Relaxed structures from a DFT study of interstitial H near the interface of HfO2/SiO2 on Si0.75Ge0.25(001) strained to Si

They can include metastable forms and reference structures, such as a clean host or a free molecule. Learned potentials proposed many of the starting structures, and made any amorphous part.

A periodic cell (Ge22H5Hf33O130Si100, charge -1), relaxed in r2SCAN:
290
Lattice="10.8885 0 0 0 10.8885 0 1.0626 -0.3853 38.1647" pbc="T T T"
O 2.841 2.766 0.059
O 8.309 8.137 0.106
Si 4.047 3.863 0.222
Si 9.475 9.272 0.198
Si 1.594 1.75 0.327
Si 1.997 7.06 0.294
Si 4.067 9.39 0.281
Si 7.203 6.984 0.399
Si 7.5 1.803 0.488
Si 9.14 3.572 0.484
Ge 2.824 0.058 1.542
Si 0.241 8.139 1.497
Si 8.511 0.051 1.634
Si 5.673 2.775 1.606
Si 3.067 5.507 1.637
Ge 5.587 8.183 1.629
Ge 8.301 5.393 1.73
Ge 0.067 2.757 1.762
Si 4.291 1.379 2.939
Ge 1.555 4.212 3
Si 9.805 6.793 2.962
Si 1.515 9.523 2.97
Ge 7.018 9.615 2.972
Si 6.912 4.095 3.131
Si 4.332 6.808 3.11
Si 9.764 1.296 3.173
Si 5.609 0.045 4.374
Ge 2.93 2.737 4.362
Si 8.341 2.717 4.425
Si 0.198 5.512 4.435
Si 2.908 8.202 4.37
Ge 8.4 8.162 4.352
Si 0.253 -0.044 4.469
Si 5.647 5.474 4.515
Si 1.586 1.364 5.804
Si 6.971 1.373 5.755
Si 4.255 4.109 5.79
Si 9.729 4.099 5.779
Si 7.037 6.833 5.827
Si 1.562 6.858 5.758
Si 9.737 9.524 5.78
Si 4.28 9.552 5.77
Ge 8.348 0.009 7.141
Si 2.961 0.041 7.175
Si 0.205 2.732 7.153
Ge 5.607 2.72 7.152
Ge 2.899 5.486 7.166
Si 8.406 5.477 7.176
Si 5.652 8.201 7.167
Ge 11.068 8.154 7.177
Si 9.735 1.375 8.527
Si 1.531 4.103 8.545
Ge 6.993 4.125 8.548
Si 4.306 6.832 8.548
Si 4.286 1.374 8.596
Si 9.718 6.806 8.605
Si 6.995 9.548 8.568
Ge 1.565 9.569 8.561
Si 11.029 0.011 9.923
Si 2.93 2.793 9.903
Si 5.62 5.478 9.944
Si 11.095 5.45 9.949
Si 8.359 8.205 9.943
Si 5.674 0.028 9.954
Ge 8.36 2.704 9.953
Ge 2.959 8.174 9.979
Si 1.558 1.385 11.152
Si 9.705 4.117 11.289
Si 1.552 6.797 11.344
Si 6.976 6.849 11.275
Si 4.344 9.578 11.327
Si 7.014 1.338 11.401
Si 4.292 4.119 11.351
Si 9.708 9.536 11.37
Ge 2.881 0.059 12.579
Ge 11.052 2.656 12.556
Si 5.653 2.739 12.731
Si 2.968 5.526 12.726
Ge 8.331 5.504 12.671
Si 11.151 8.221 12.703
Si 8.352 -0.022 12.819
Ge 5.673 8.191 12.756
Ge 1.548 4.058 13.918
Si 4.29 1.341 14.04
Si 9.745 6.88 14.046
Si 1.41 9.775 14.019
Si 9.749 1.362 14.087
Si 6.922 4.173 14.108
Si 4.183 6.965 14.204
Ge 7.018 9.534 14.361
Si 2.681 2.493 15.244
Si 10.876 5.225 15.217
Si 8.624 3.036 15.258
Si 3.142 8.835 15.31
Si 5.804 5.804 15.442
Si 5.008 10.421 15.377
Si 8.256 7.836 15.621
O 1.744 1.286 15.804
O 9.744 4.144 15.786
Si 11.126 0.627 15.878
O 7.054 6.763 15.896
H 0.743 5.832 16.336
O 8.01 2.296 16.593
O 3.109 3.331 16.581
H 5.252 -0.034 16.787
O 11.178 10.138 16.79
H 10.507 1.508 16.923
O 5.145 5.376 16.879
O 2.507 8.612 16.854
O 8.924 8.051 17.125
Si 1.303 9.293 17.714
Si 7.822 2.701 18.136
Si 2.592 3.372 18.108
O 6.425 3.518 18.22
O 1.056 3.943 18.212
O 10.002 5.868 18.173
Si 5.285 4.656 18.301
Si 9.805 7.464 18.357
O 11.263 8.161 18.43
O 9.205 3.423 18.635
O 2.689 1.889 18.733
O 3.79 4.237 18.818
Si 10.485 4.439 18.776
O 1.984 10.215 18.877
O 7.498 1.417 19.05
O 5.901 5.619 19.463
Si 2.077 0.735 19.663
O 9.013 7.716 19.795
O 0.576 1.257 20.043
O 6.682 10.039 20.127
Si 7.543 0.522 20.375
O 10.717 4.672 20.359
O 9.131 0.228 20.621
Si 6.375 5.179 20.949
O 2.94 0.574 21.024
Si 10.402 1.012 21.203
O 7.824 4.527 21.225
Si 9.199 7.968 21.382
Hf 6.006 8.769 21.443
O 5.283 4.136 21.589
O 6.374 6.637 21.687
O 7.06 1.207 21.757
O 3.252 5.743 21.819
O 10.355 8.938 21.769
Hf 9.713 4.442 21.961
O 10.034 2.392 22.057
O 4.154 8.215 22.059
O 9.329 6.557 22.242
O 7.852 8.541 22.209
O 2.84 3.132 22.321
Si 3.887 4.347 22.339
O 1.552 7.682 22.307
O 11.071 0.267 22.486
Si 3.014 7.167 22.527
O 5.415 10.246 22.713
Hf 3.136 1.02 22.924
O 11.285 4.794 23.294
Hf 0.698 9.221 23.28
O 2.594 9.941 23.441
Hf 7.579 6.608 23.483
Hf 6.579 0.838 23.649
O 4.897 1.932 23.716
O 1.59 1.801 23.893
O 3.842 4.577 24.002
O 6.465 4.98 23.978
Hf 10.436 1.526 24.098
O 8.406 1.962 24.145
O 8.855 4.845 24.111
O 3.344 7.183 24.203
O 5.881 7.588 24.212
Hf 1.842 3.814 24.318
Hf 4.449 9.172 24.264
O 11.461 7.814 24.815
Hf 10.427 6.017 24.875
O 8.727 7.436 24.938
O 10.634 10.588 24.883
O 6.223 10.137 25.027
Hf 5.037 5.901 25.138
O 3.716 0.321 25.213
Hf 7.503 3.585 25.163
O 10.994 3.056 25.408
O 1.376 5.464 25.613
O 6.576 1.655 25.679
Hf 4.538 2.179 25.854
O 2.715 2.996 26.049
O 5.586 3.991 26.093
Hf 2.156 7.301 26.157
O 3.714 8.756 26.173
O 6.698 6.255 26.481
O 3.756 6.004 26.662
O 8.604 9.752 26.668
O 9.789 5.98 26.755
Hf 6.823 -0.255 26.888
Hf 8.298 7.567 26.928
Hf 10.523 10.403 26.935
O 1.455 0.758 27
O 1.282 9.104 27.018
Hf 3.024 10.458 27.048
O 7.994 3.739 27.058
O 9.923 1.434 27.183
Hf 0.939 2.698 27.3
O 4.69 0.884 27.5
O 6.486 8.812 27.701
Hf 6.508 4.898 28.044
O 1.942 6.887 28.22
O 9.973 7.93 28.167
O 7.262 1.119 28.331
O 10.389 3.896 28.348
Hf 8.876 2.478 28.524
O 2.237 3.777 28.467
O 4.9 3.665 28.622
Hf 3.38 5.455 28.644
O 8.025 6.153 28.7
Hf 9.957 5.838 28.895
O 5.222 6.38 28.997
O 2.774 9.703 29.015
O 10.619 10.317 29.022
Hf 0.833 8.495 29.125
Hf 5.594 1.863 29.349
O 0.921 1.851 29.497
Hf 5.76 8.321 29.532
O 7.297 3.449 29.552
O 5.407 10.478 29.814
O 3.723 1.493 30.041
Hf 2.353 2.956 30.346
O 11.066 6.921 30.261
O 9.274 1.861 30.42
O 2.895 5.1 30.529
O 7.377 8.196 30.508
Hf 10.896 0.473 30.732
Hf 3.601 10.35 30.669
O 9.536 4.647 30.881
O 4.4 8.459 31.036
O 0.918 9.344 31.034
O 5.847 2.487 31.386
Hf 7.925 3.226 31.541
O 1.943 0.839 31.748
O 1.05 3.669 31.802
Si 10.571 4.486 32.102
Si 7.706 8.388 32.079
O 3.498 3.365 32.215
O 7.067 4.912 32.213
O 9.167 7.825 32.341
Hf 11.16 7.853 32.29
O 9.877 0.076 32.424
O 2.387 7.196 32.406
O 7.459 9.935 32.457
Hf 2.507 5.167 32.608
Si 4.828 2.585 32.661
O 7.801 1.687 32.772
O 11.229 5.796 32.767
O 3.206 9.821 32.849
O 6.495 7.573 32.893
O 4.256 1.1 33.027
Si 8.404 0.229 33.07
Si 2.742 0.46 33.139
O 4.718 5.927 33.081
Hf 4.048 7.935 33.107
O 9.746 3.571 33.199
Si 6.368 5.921 33.23
O 5.435 3.305 33.993
O 11.186 8.709 34.077
O 1.916 0.766 34.453
O 2.435 5.176 34.568
O 7.178 5.823 34.642
O 8.255 0.047 34.692
Si 9.969 3.419 34.865
O 3.409 7.588 34.96
O 11.498 2.871 35.192
O 8.775 2.49 35.395
O 9.628 4.9 35.4
O 9.25 7.454 35.377
O 3.478 2.529 35.461
Si 5.106 2.784 35.524
Si 10.748 8.125 35.511
O 6.183 1.547 35.648
Si 1.947 1.949 35.577
Si 8.48 6.047 35.605
Si 2.432 6.427 35.593
Si 7.795 1.222 35.705
O 11.81 6.957 35.858
O 5.441 3.778 36.771
O 10.811 9.197 36.758
O 1.851 1.261 37.036
O 2.837 5.857 37.06
O 7.865 5.973 37.103
O 8.119 0.761 37.206
H 5.78 9.577 37.236
H 10.692 3.615 37.324
O 4.016 7.907 37.96

A periodic cell (Ge22H5Hf33O130Si100, charge -1), relaxed in r2SCAN:
290
Lattice="10.8885 0 0 0 10.8885 0 1.0626 -0.3853 38.1647" pbc="T T T"
O 2.847 2.768 0.056
O 8.316 8.137 0.103
Si 4.053 3.865 0.22
Si 9.48 9.274 0.197
Si 1.601 1.751 0.326
Si 2.005 7.061 0.294
Si 4.074 9.39 0.272
Si 7.21 6.985 0.398
Si 7.507 1.804 0.487
Si 9.147 3.572 0.479
Ge 2.833 0.058 1.533
Si 0.249 8.142 1.492
Si 8.519 0.053 1.632
Si 5.681 2.777 1.601
Si 3.075 5.509 1.635
Ge 5.593 8.185 1.623
Ge 8.31 5.394 1.724
Ge 0.073 2.759 1.758
Si 4.298 1.379 2.93
Ge 1.562 4.215 2.994
Si 9.815 6.793 2.953
Si 1.524 9.525 2.962
Ge 7.025 9.616 2.966
Si 6.921 4.096 3.125
Si 4.341 6.81 3.104
Si 9.772 1.297 3.168
Ge 8.412 8.162 4.339
Si 5.616 0.047 4.365
Ge 2.938 2.739 4.351
Si 8.349 2.718 4.419
Si 0.205 5.514 4.428
Si 2.915 8.204 4.362
Si 0.263 -0.043 4.462
Si 5.657 5.475 4.506
Si 6.977 1.374 5.745
Si 1.568 6.861 5.749
Si 1.593 1.37 5.795
Si 4.263 4.109 5.778
Si 9.736 4.101 5.772
Si 7.052 6.832 5.812
Si 9.745 9.523 5.768
Si 4.289 9.554 5.758
Ge 8.355 0.008 7.126
Si 0.211 2.735 7.146
Ge 5.615 2.723 7.142
Si 5.667 8.2 7.145
Si 2.97 0.046 7.16
Ge 2.908 5.486 7.151
Si 8.414 5.477 7.169
Ge 11.072 8.153 7.168
Si 9.733 1.377 8.512
Si 1.54 4.11 8.535
Ge 7 4.125 8.542
Si 4.328 6.83 8.519
Ge 1.571 9.576 8.54
Si 4.294 1.376 8.583
Si 9.725 6.805 8.6
Si 7.008 9.54 8.552
Si 5.69 0.027 9.931
Si 11.022 0.007 9.9
Ge 8.366 2.705 9.947
Si 2.942 2.799 9.89
Si 11.101 5.447 9.945
Si 5.629 5.485 9.933
Ge 2.977 8.176 9.932
Si 8.357 8.194 9.939
Si 1.538 1.403 11.117
Si 4.305 4.123 11.341
Si 9.692 4.129 11.288
Si 1.585 6.811 11.301
Si 6.993 6.826 11.284
Si 4.37 9.559 11.288
Si 7.014 1.329 11.392
Si 9.715 9.528 11.354
Ge 2.922 0.096 12.488
Ge 11.055 2.676 12.542
Si 5.658 2.736 12.724
Si 2.969 5.531 12.703
Ge 8.389 5.548 12.71
Si 11.071 8.106 12.665
Si 8.349 -0.039 12.808
Ge 5.684 8.186 12.751
Si 1.592 9.576 13.841
Ge 1.475 4.157 13.907
Si 4.215 1.395 14.017
Si 9.756 1.343 14.068
Si 6.978 4.128 14.094
Si 9.568 7.09 14.143
Si 4.226 6.919 14.192
Ge 6.973 9.563 14.353
Si 2.577 2.556 15.197
Si 10.784 5.376 15.164
Si 0.528 0.176 15.287
Si 8.69 3.027 15.288
Si 3.225 8.799 15.322
Si 4.962 10.499 15.345
Si 5.829 5.725 15.435
O 1.558 1.381 15.718
O 9.762 4.185 15.768
O 7.094 6.645 15.906
Si 7.583 8.166 16.247
H 0.722 5.894 16.286
O 8.153 2.251 16.636
O 3.063 3.296 16.567
O 11.189 10.267 16.718
H 5.192 0.049 16.753
O 2.459 8.647 16.808
O 5.112 5.328 16.857
O 8.895 8.092 17.232
H 6.545 8.698 17.189
Si 1.272 9.362 17.667
Si 2.598 3.37 18.104
Si 7.875 2.708 18.154
O 6.47 3.511 18.154
O 1.076 3.961 18.237
O 10.053 5.909 18.209
Si 5.309 4.627 18.282
Si 9.808 7.496 18.407
O 11.231 8.261 18.414
O 2.692 1.892 18.735
O 9.239 3.457 18.663
O 3.82 4.204 18.806
Si 10.517 4.476 18.805
O 1.971 10.25 18.838
O 7.534 1.446 19.09
O 5.931 5.583 19.449
Si 2.075 0.745 19.662
O 9.041 7.705 19.861
O 0.574 1.269 20.044
O 6.703 10.051 20.149
Si 7.562 0.532 20.403
O 10.743 4.695 20.392
O 9.148 0.227 20.656
Si 6.386 5.174 20.949
O 2.937 0.565 21.021
Si 10.421 1.017 21.222
O 7.836 4.529 21.239
Si 9.207 7.969 21.441
Hf 6.015 8.769 21.449
O 5.287 4.14 21.59
O 6.384 6.635 21.68
O 7.071 1.218 21.78
O 3.252 5.744 21.826
O 10.343 8.957 21.832
Hf 9.723 4.443 21.98
O 10.047 2.395 22.076
O 4.165 8.212 22.066
O 7.847 8.534 22.246
O 2.845 3.13 22.317
Si 3.889 4.347 22.341
O 9.346 6.558 22.295
O 1.559 7.694 22.313
O 11.114 0.281 22.496
Si 3.018 7.17 22.534
O 5.427 10.241 22.723
Hf 3.139 1.022 22.922
O 11.293 4.793 23.311
Hf 0.717 9.23 23.308
O 2.615 9.944 23.45
Hf 7.575 6.601 23.502
Hf 6.585 0.832 23.665
O 4.899 1.924 23.725
O 1.609 1.806 23.913
O 3.845 4.573 24.004
O 6.466 4.97 23.986
Hf 10.449 1.529 24.114
O 8.858 4.835 24.13
O 8.417 1.953 24.164
O 3.345 7.181 24.211
O 5.881 7.578 24.224
Hf 1.852 3.817 24.335
Hf 4.458 9.17 24.276
O 11.468 7.815 24.83
Hf 10.429 6.019 24.883
O 10.647 10.589 24.893
O 8.726 7.43 24.953
O 6.23 10.128 25.04
Hf 5.038 5.892 25.149
O 3.725 0.316 25.232
Hf 7.507 3.578 25.174
O 11.003 3.053 25.422
O 1.378 5.464 25.626
O 6.579 1.649 25.69
Hf 4.54 2.172 25.865
O 2.723 2.999 26.066
O 5.59 3.985 26.103
Hf 2.161 7.298 26.17
O 3.72 8.751 26.185
O 6.702 6.248 26.489
O 3.759 5.998 26.671
O 8.611 9.749 26.677
O 9.795 5.978 26.765
Hf 6.83 -0.26 26.9
Hf 8.301 7.563 26.941
Hf 10.529 10.4 26.947
O 1.463 0.755 27.011
O 1.288 9.102 27.03
O 7.999 3.734 27.068
Hf 3.03 10.453 27.062
O 9.929 1.431 27.193
Hf 0.946 2.695 27.314
O 4.696 0.882 27.514
O 6.493 8.807 27.71
Hf 6.513 4.894 28.053
O 1.95 6.885 28.232
O 9.978 7.927 28.178
O 7.269 1.115 28.341
O 10.394 3.893 28.357
Hf 8.882 2.474 28.534
O 2.241 3.775 28.48
O 4.904 3.662 28.632
Hf 3.386 5.452 28.656
O 8.029 6.149 28.708
Hf 9.962 5.834 28.904
O 5.228 6.377 29.006
O 2.778 9.699 29.028
O 10.623 10.315 29.031
Hf 0.838 8.491 29.136
Hf 5.599 1.861 29.357
O 0.926 1.848 29.505
Hf 5.765 8.316 29.541
O 7.302 3.445 29.56
O 5.414 10.473 29.822
O 3.729 1.49 30.05
O 11.072 6.915 30.269
O 9.28 1.859 30.43
Hf 2.358 2.951 30.357
O 2.903 5.095 30.54
O 7.383 8.189 30.515
Hf 10.901 0.47 30.741
Hf 3.61 10.347 30.679
O 9.539 4.646 30.886
O 4.406 8.454 31.044
O 0.918 9.341 31.044
O 5.85 2.485 31.392
Hf 7.929 3.223 31.55
O 1.948 0.835 31.755
O 1.053 3.665 31.808
Si 10.574 4.482 32.107
Si 7.71 8.383 32.086
O 3.5 3.359 32.225
O 7.07 4.911 32.215
O 9.17 7.819 32.349
Hf 11.163 7.848 32.298
O 9.88 0.073 32.431
O 2.39 7.192 32.412
O 7.463 9.93 32.461
Hf 2.51 5.163 32.616
Si 4.832 2.581 32.667
O 7.802 1.682 32.777
O 11.231 5.791 32.775
O 6.497 7.57 32.899
O 3.21 9.817 32.855
O 4.262 1.094 33.031
Si 8.406 0.224 33.075
Si 2.747 0.455 33.145
O 4.721 5.923 33.088
Hf 4.051 7.93 33.114
O 9.746 3.567 33.202
Si 6.371 5.917 33.235
O 5.441 3.303 33.996
O 11.192 8.709 34.081
O 1.92 0.762 34.458
O 2.437 5.172 34.575
O 7.183 5.819 34.645
O 8.255 0.043 34.696
Si 9.971 3.416 34.867
O 3.412 7.584 34.966
O 11.501 2.868 35.191
O 8.777 2.486 35.397
O 9.632 4.897 35.401
O 9.254 7.453 35.377
O 3.482 2.529 35.461
Si 5.109 2.783 35.526
Si 10.752 8.124 35.514
Si 1.95 1.948 35.578
Si 8.484 6.045 35.607
Si 2.434 6.424 35.598
Si 7.797 1.219 35.708
O 6.185 1.545 35.653
O 11.813 6.955 35.862
O 5.446 3.781 36.77
O 10.815 9.199 36.757
O 1.855 1.262 37.038
O 2.84 5.853 37.064
O 7.869 5.972 37.104
O 8.123 0.757 37.208
H 5.787 9.575 37.225
H 10.701 3.613 37.319
O 4.025 7.904 37.953

A periodic cell (Ge22H5Hf33O130Si100, charge +1), relaxed in r2SCAN:
290
Lattice="10.8885 0 0 0 10.8885 0 1.0626 -0.3853 38.1647" pbc="T T T"
O 2.828 2.79 0.093
O 8.293 8.162 0.136
Si 4.039 3.881 0.215
Si 9.466 9.289 0.19
Si 1.582 1.768 0.322
Si 1.985 7.073 0.286
Si 4.051 9.411 0.262
Si 7.194 6.998 0.39
Si 7.494 1.823 0.476
Si 9.131 3.595 0.473
Ge 2.813 0.077 1.53
Si 0.229 8.155 1.488
Si 8.507 0.074 1.624
Si 5.666 2.794 1.597
Si 3.061 5.527 1.63
Ge 5.569 8.2 1.609
Ge 8.289 5.409 1.724
Ge 0.05 2.774 1.754
Si 4.278 1.397 2.921
Si 9.79 6.813 2.947
Ge 6.999 9.639 2.942
Ge 1.539 4.236 2.978
Si 1.502 9.543 2.955
Si 6.898 4.114 3.122
Si 4.319 6.833 3.097
Si 9.749 1.318 3.165
Ge 2.911 2.759 4.334
Ge 8.378 8.186 4.321
Si 5.594 0.062 4.351
Si 8.326 2.737 4.413
Si 0.183 5.529 4.416
Si 2.891 8.223 4.353
Si 0.24 -0.023 4.454
Si 5.631 5.497 4.499
Si 6.952 1.389 5.731
Si 1.544 6.875 5.735
Si 4.264 9.575 5.746
Si 1.567 1.395 5.781
Si 4.233 4.129 5.762
Si 9.714 4.122 5.76
Si 7.019 6.862 5.801
Si 9.715 9.543 5.751
Ge 8.331 0.028 7.112
Si 2.944 0.069 7.14
Ge 5.584 2.737 7.117
Si 11.077 2.76 7.137
Ge 2.879 5.501 7.14
Si 8.387 5.505 7.142
Si 5.63 8.221 7.144
Ge 11.038 8.166 7.143
Si 9.709 1.399 8.495
Si 1.517 4.13 8.534
Ge 6.968 4.153 8.497
Si 4.286 6.843 8.518
Ge 1.537 9.594 8.503
Si 6.981 9.564 8.537
Si 4.262 1.399 8.565
Si 9.698 6.821 8.579
Si 11.014 0.032 9.874
Si 5.662 0.057 9.909
Ge 8.337 2.749 9.902
Si 2.919 2.817 9.887
Si 5.597 5.483 9.911
Si 11.064 5.47 9.936
Ge 2.912 8.189 9.917
Si 8.33 8.209 9.914
Si 1.516 1.421 11.114
Si 6.965 6.83 11.245
Si 4.311 9.593 11.236
Si 6.956 1.421 11.341
Si 4.273 4.146 11.343
Si 9.674 4.133 11.275
Si 1.52 6.833 11.314
Si 9.675 9.569 11.307
Ge 2.909 0.121 12.488
Ge 11.026 2.675 12.541
Si 8.359 0.089 12.697
Ge 8.287 5.478 12.683
Si 2.924 5.55 12.694
Ge 5.576 8.132 12.664
Si 11.065 8.223 12.668
Si 5.627 2.778 12.758
Ge 1.529 4.082 13.892
Si 1.609 9.621 13.879
Si 4.22 1.377 14.037
Si 9.734 6.839 14.039
Ge 6.764 9.761 14.016
Si 9.748 1.346 14.087
Si 6.957 4.125 14.184
Si 4.179 6.911 14.193
Si 2.599 2.519 15.25
Si 10.896 5.22 15.242
Si 0.516 0.178 15.33
Si 8.68 2.982 15.348
H 7.901 9.153 15.271
Si 3.208 8.774 15.356
Si 4.948 10.475 15.392
Si 5.809 5.795 15.453
Si 8.366 7.704 15.728
O 1.533 1.387 15.764
O 9.771 4.137 15.806
O 6.968 6.917 15.794
H 0.758 5.858 16.342
O 3.09 3.292 16.583
O 8.187 2.178 16.678
O 11.165 10.224 16.723
H 5.384 -0.003 16.754
O 2.451 8.645 16.827
O 5.166 5.447 16.901
O 8.934 7.927 17.215
Si 1.268 9.361 17.712
O 6.533 3.573 18.042
Si 2.646 3.351 18.145
Si 7.89 2.695 18.194
O 10.118 5.848 18.233
O 1.118 3.93 18.254
Si 5.365 4.661 18.301
O 11.245 8.233 18.424
Si 9.853 7.419 18.471
O 9.281 3.41 18.668
O 2.748 1.871 18.753
O 3.879 4.203 18.79
O 1.969 10.271 18.838
Si 10.563 4.416 18.873
O 7.444 1.486 19.139
O 5.988 5.579 19.472
Si 2.104 0.75 19.713
O 9.04 7.678 19.857
O 0.611 1.292 20.072
O 6.713 10.039 20.155
Si 7.566 0.521 20.429
O 10.785 4.655 20.437
O 9.172 0.259 20.573
O 2.969 0.538 21.049
Si 6.424 5.178 20.991
Si 10.424 1.023 21.231
O 7.868 4.51 21.231
Si 9.223 7.967 21.452
Hf 6.027 8.784 21.505
O 5.313 4.145 21.6
O 6.429 6.647 21.693
O 7.12 1.177 21.825
O 3.272 5.731 21.83
O 10.393 8.941 21.765
Hf 9.734 4.433 22.039
O 4.175 8.2 22.025
O 10.046 2.392 22.085
O 2.887 3.11 22.326
O 9.355 6.556 22.292
O 1.575 7.678 22.313
O 7.886 8.557 22.26
Si 3.914 4.341 22.361
O 11.075 0.261 22.504
Si 3.039 7.163 22.533
O 5.41 10.261 22.753
Hf 3.18 1.012 22.969
O 11.317 4.792 23.326
Hf 0.726 9.213 23.303
Hf 7.601 6.622 23.537
O 2.615 9.929 23.457
Hf 6.607 0.826 23.718
O 4.933 1.938 23.757
O 1.617 1.792 23.904
O 3.861 4.576 24.017
O 6.491 4.986 23.987
Hf 10.46 1.512 24.14
O 8.881 4.837 24.134
O 8.432 1.958 24.184
O 3.372 7.189 24.209
O 5.898 7.6 24.214
Hf 4.458 9.177 24.31
Hf 1.87 3.805 24.352
O 11.49 7.803 24.829
Hf 10.453 6.011 24.915
O 10.66 10.572 24.902
O 8.76 7.437 24.973
O 6.24 10.126 25.066
O 3.735 0.316 25.223
Hf 7.52 3.581 25.19
Hf 5.056 5.899 25.154
O 11.022 3.049 25.429
O 1.403 5.456 25.643
O 6.602 1.648 25.723
Hf 4.562 2.177 25.898
O 2.738 2.988 26.072
O 5.604 3.989 26.096
Hf 2.177 7.294 26.185
O 3.734 8.752 26.204
O 6.722 6.246 26.485
O 3.78 6.003 26.677
O 8.617 9.749 26.696
O 9.813 5.97 26.786
Hf 6.834 -0.27 26.937
O 1.469 0.753 27.013
Hf 8.315 7.567 26.966
O 1.296 9.096 27.037
Hf 10.536 10.396 26.962
O 8.013 3.735 27.078
Hf 3.032 10.453 27.077
O 9.936 1.43 27.196
Hf 0.953 2.692 27.331
O 4.706 0.865 27.522
O 6.51 8.787 27.725
Hf 6.525 4.894 28.061
O 1.963 6.881 28.241
O 9.988 7.924 28.192
O 7.281 1.108 28.365
O 10.404 3.888 28.372
Hf 8.892 2.47 28.547
O 2.255 3.766 28.488
O 4.919 3.644 28.614
Hf 3.395 5.445 28.663
O 8.037 6.152 28.716
Hf 9.97 5.828 28.923
O 5.24 6.362 29.015
O 2.781 9.701 29.034
O 10.632 10.312 29.041
Hf 0.849 8.489 29.146
Hf 5.61 1.859 29.371
O 0.933 1.842 29.509
O 7.31 3.446 29.568
Hf 5.774 8.304 29.556
O 5.42 10.459 29.823
O 3.74 1.486 30.062
O 11.083 6.913 30.283
O 9.289 1.861 30.443
Hf 2.363 2.944 30.368
O 2.915 5.089 30.547
O 7.392 8.183 30.53
Hf 3.619 10.342 30.685
Hf 10.907 0.467 30.753
O 9.542 4.65 30.895
O 4.407 8.446 31.053
O 0.926 9.341 31.053
O 5.856 2.486 31.401
Hf 7.935 3.223 31.558
O 1.954 0.839 31.763
O 1.056 3.669 31.814
Si 10.579 4.486 32.114
Si 7.714 8.383 32.1
O 3.501 3.357 32.237
O 7.073 4.91 32.226
Hf 11.166 7.847 32.301
O 9.884 0.071 32.442
O 2.393 7.193 32.423
O 9.173 7.819 32.371
O 7.464 9.93 32.473
Hf 2.515 5.164 32.619
Si 4.835 2.581 32.673
O 7.807 1.685 32.794
O 11.235 5.793 32.788
O 6.497 7.57 32.911
O 3.217 9.819 32.863
Si 8.409 0.224 33.081
O 4.268 1.098 33.053
O 4.72 5.921 33.098
Hf 4.055 7.932 33.119
Si 2.754 0.457 33.151
O 9.748 3.57 33.209
Si 6.37 5.917 33.239
O 5.441 3.309 34.004
O 11.201 8.709 34.09
O 1.923 0.766 34.466
O 2.43 5.17 34.584
O 8.257 0.045 34.707
O 7.18 5.819 34.655
Si 9.969 3.42 34.868
O 3.413 7.585 34.979
O 11.496 2.873 35.208
O 8.778 2.494 35.416
O 9.633 4.899 35.415
O 9.255 7.457 35.398
O 3.48 2.533 35.486
Si 5.106 2.787 35.526
Si 10.754 8.125 35.515
Si 1.946 1.954 35.576
Si 8.484 6.046 35.603
Si 2.431 6.426 35.596
Si 7.794 1.226 35.704
O 6.182 1.554 35.67
O 11.815 6.964 35.892
O 5.436 3.787 36.778
O 10.805 9.207 36.763
O 1.843 1.271 37.045
O 2.837 5.853 37.071
O 7.867 5.976 37.109
O 8.111 0.764 37.214
H 5.765 9.601 37.222
H 10.704 3.655 37.329
O 3.993 7.931 37.965
